{"compound": "MnTaVO6", "space_group": "P-31c", "method": "HSE06", "theoretical least direct gap [eV]": 2.08, "theoretical band gap with spin-orbit coupling [eV]": 2.06}
{"compound": "RbFeP3O9", "space_group": "P1", "method": "HSE06", "theoretical least direct gap [eV]": 3.97}
{"compound": "MnCaO2Cl", "space_group": "C2/m", "method": "HSE06", "theoretical least direct gap [eV]": 3.03}
{"compound": "C4H2Cl2N2", "space_group": "P21/c", "method": "HSE06", "theoretical least direct gap [eV]": 4.89, "theoretical band gap with spin-orbit coupling [eV]": 4.89}
{"compound": "RhLi8O6", "space_group": "R-3", "method": "HSE06", "theoretical least direct gap [eV]": 1.75}
{"compound": "CsSrNbO4", "space_group": "P21/m", "method": "HSE06", "theoretical least direct gap [eV]": 5.69, "theoretical band gap with spin-orbit coupling [eV]": 5.67}
{"compound": "Cs2N3I", "space_group": "P4/mbm", "method": "HSE06", "theoretical least direct gap [eV]": 5.36, "theoretical band gap with spin-orbit coupling [eV]": 5.04, "theoretical least direct gap with spin-orbit coupling [eV]": 5.04}
{"compound": "Ga4LiI5", "space_group": "I4", "method": "HSE06", "theoretical least direct gap [eV]": 2.23, "theoretical band gap with spin-orbit coupling [eV]": 2.17, "theoretical least direct gap with spin-orbit coupling [eV]": 2.17}
{"compound": "BiLuO4", "space_group": "P2/c", "method": "HSE06", "theoretical least direct gap [eV]": 2.06, "theoretical band gap with spin-orbit coupling [eV]": 2.05, "theoretical least direct gap with spin-orbit coupling [eV]": 2.10}
{"compound": "CoLi2GeS4", "space_group": "Pc", "method": "HSE06", "theoretical least direct gap [eV]": 3.18}
{"compound": "Cs2MgGeO4", "space_group": "Pc", "method": "HSE06", "theoretical least direct gap [eV]": 5.43, "theoretical band gap with spin-orbit coupling [eV]": 5.43}
{"compound": "AcSAt", "space_group": "R-3m", "method": "HSE06", "theoretical least direct gap [eV]": 3.96, "theoretical band gap with spin-orbit coupling [eV]": 3.10, "theoretical least direct gap with spin-orbit coupling [eV]": 3.42}
{"compound": "AuRbCsI", "space_group": "R3m", "method": "HSE06", "theoretical least direct gap [eV]": 3.64, "theoretical band gap with spin-orbit coupling [eV]": 3.38, "theoretical least direct gap with spin-orbit coupling [eV]": 3.60}
{"compound": "NaPuP2O8", "space_group": "C2/m", "method": "HSE06", "theoretical least direct gap [eV]": 2.03}
{"compound": "Tl3P11", "space_group": "Cm", "method": "HSE06", "theoretical least direct gap [eV]": 1.17, "theoretical band gap with spin-orbit coupling [eV]": 0.72, "theoretical least direct gap with spin-orbit coupling [eV]": 1.04}
{"compound": "Cs3TcN3", "space_group": "C2/m", "method": "HSE06", "theoretical least direct gap [eV]": 2.02, "theoretical band gap with spin-orbit coupling [eV]": 1.76}
{"compound": "Fr3RbTe2", "space_group": "P-4m2", "method": "HSE06", "theoretical least direct gap [eV]": 2.22, "theoretical band gap with spin-orbit coupling [eV]": 2.07, "theoretical least direct gap with spin-orbit coupling [eV]": 2.10}
{"compound": "PbSr2BaI8", "space_group": "P2/m", "method": "r²SCAN+rVV10", "theoretical least direct gap [eV]": 3.44, "theoretical band gap with spin-orbit coupling [eV]": 2.70}
{"compound": "AmKO3", "space_group": "Pm-3m", "method": "r2SCAN", "theoretical least direct gap [eV]": 1.23, "theoretical band gap with spin-orbit coupling [eV]": 0.84}
{"compound": "YInTe2", "space_group": "C2/m", "method": "HSE06", "theoretical least direct gap [eV]": 1.05, "theoretical band gap with spin-orbit coupling [eV]": 0.93, "theoretical least direct gap with spin-orbit coupling [eV]": 0.93}
{"compound": "Nb2Cs5S4Br9", "space_group": "Immm", "method": "HSE06", "theoretical least direct gap [eV]": 2.77, "theoretical band gap with spin-orbit coupling [eV]": 2.76}
{"compound": "VBiCa2O6", "space_group": "Cmc21", "method": "GW (G₀W₀@r²SCAN)", "theoretical least direct gap [eV]": 5.21, "quasiparticle weight at valence top": 0.78, "quasiparticle weight at conduction bottom": 0.76, "theoretical band gap with spin-orbit coupling [eV]": 5.12, "theoretical least direct gap with spin-orbit coupling [eV]": 5.16}
{"compound": "K3Ac2BiS6", "space_group": "C2/m", "method": "HSE06", "theoretical least direct gap [eV]": 3.96, "theoretical band gap with spin-orbit coupling [eV]": 3.17, "theoretical least direct gap with spin-orbit coupling [eV]": 3.21}
{"compound": "LiAlC2N4", "space_group": "Pbcn", "method": "GW (G₀W₀@r²SCAN)", "theoretical least direct gap [eV]": 6.36, "quasiparticle weight at valence top": 0.81, "quasiparticle weight at conduction bottom": 0.83}
{"compound": "Ba3SiO5 (tribarium silicate)", "space_group": "P-43m", "method": "GW (G₀W₀@r²SCAN)", "theoretical least direct gap [eV]": 4.95, "quasiparticle weight at valence top": 0.76, "quasiparticle weight at conduction bottom": 0.86, "theoretical band gap with spin-orbit coupling [eV]": 4.93, "theoretical least direct gap with spin-orbit coupling [eV]": 4.93}
{"compound": "V7S8", "space_group": "P-1", "method": "HSE06", "theoretical least direct gap [eV]": 0.91}
{"compound": "La2W3O12 (lanthanum(III) tungstate)", "space_group": "C2/c", "method": "HSE06", "theoretical least direct gap [eV]": 5.43, "theoretical band gap with spin-orbit coupling [eV]": 5.33, "theoretical least direct gap with spin-orbit coupling [eV]": 5.41}
{"compound": "LiK2PS4", "space_group": "Fddd", "method": "HSE06", "theoretical least direct gap [eV]": 3.68, "theoretical band gap with spin-orbit coupling [eV]": 3.61}
{"compound": "Cs4Sb2O5", "space_group": "Cm", "method": "HSE06", "theoretical least direct gap [eV]": 3.80, "theoretical band gap with spin-orbit coupling [eV]": 3.79, "theoretical least direct gap with spin-orbit coupling [eV]": 3.79}
{"compound": "InNa2RbBr4", "space_group": "P2/m", "method": "HSE06", "theoretical least direct gap [eV]": 3.75, "theoretical band gap with spin-orbit coupling [eV]": 3.46}
{"compound": "AgIrCs2H6", "space_group": "P-3m1", "method": "HSE06", "theoretical least direct gap [eV]": 4.36, "theoretical band gap with spin-orbit coupling [eV]": 4.13, "theoretical least direct gap with spin-orbit coupling [eV]": 4.18}
{"compound": "C18H15Cl3N2Zn", "space_group": "P-1", "method": "HSE06", "theoretical least direct gap [eV]": 3.21, "theoretical band gap with spin-orbit coupling [eV]": 3.20}